Simulation summary

## α-Al2O3 (R-3c), P on Al's site, charge +2, C3 symmetry
HSE06 at r²SCAN's lattice results
mean separation of the defect's phosphorus atom from 3 neighbouring oxygen atoms: 1.685 Å

## alpha-quartz SiO2 (P3221), P on Si's site next to S on O's site, charge -1, C1 symmetry
DFT-r2SCAN results
remark: further local modes may be missing
mean separation of the defect's phosphorus atom from 3 neighbouring oxygen atoms: 1.653 Å
net integrated spin magnetization: 0 μB